Computed values

CaGeO3 (calcium metagermanate) (space group R-3c)
functional: PBEsol
elastic tensor component C33: 78.43 GPa
elastic tensor component C44: 33.19 GPa
Poisson's ratio ν_H in the Hill approximation: 0.302
aggregate compressional wave velocity V_P: 5.622 km s⁻¹
transverse sound velocity v_t of the polycrystalline aggregate: 2.993 km s⁻¹
Θ_D (elastic): 411.4 K
experiment: CaGeO3 (perovskite, Pnma): longitudinal speed of sound 8.15 km/s (isotropic aggregate value), transverse speed of sound 4.59 km/s (isotropic aggregate)